Computed values

formula & functional & remark & result \\
\hline
NO on Si-terminated NbSi2(10-12) & rev-vdW-DF2 & the surface itself rearranges; some starts fell apart, so it may be short-lived & shortest N-Si distance (adsorbate N, surface Si) 1.82 angstrom; shortest N-Nb distance (adsorbate N, surface Nb) 2.09 angstrom; shortest O-Nb distance (adsorbate O, surface Nb) 2.17 angstrom; d_N–O of the adsorbed species 1.41 angstrom \\
CH3NH2 adspecies on the Si-terminated (011) surface of IrSi (cell axes b < a < c) & rev-vdW-DF2 & - & shortest N-Si distance (adsorbate N, surface Si) 1.95 angstrom; d_C–H of the adsorbed species 1.10 angstrom; d_C–N of the adsorbed species 1.49 angstrom; d_N–H of the adsorbed species 1.03 angstrom \\
SiHN(CH3)2 adsorbed on Si-terminated CoSi2(111) & rev-vdW-DF2 & - & shortest N-Si distance (adsorbate N, surface Si) 2.04 angstrom; shortest Si-Co distance (adsorbate Si, surface Co) 2.20 angstrom; nearest-neighbor distance from adsorbate Si to surface Si 2.37 angstrom; longest C–N bond in the adsorbed species 1.49 angstrom; d_N–Si of the adsorbed species 1.87 angstrom; d_Si–H of the adsorbed species 1.50 angstrom \\
CH3N on Si-terminated hexagonal MoSi2(10-11) & rev-vdW-DF2 & - & shortest N-Si distance (adsorbate N, surface Si) 1.84 angstrom; shortest N-Mo distance (adsorbate N, surface Mo) 2.24 angstrom; d_C–H of the adsorbed species 1.10 angstrom; d_C–N of the adsorbed species 1.48 angstrom \\